Calculated properties

When h-BN [P63/mmc] is calculated with LDA, the average electron effective mass is 0.44 m_0.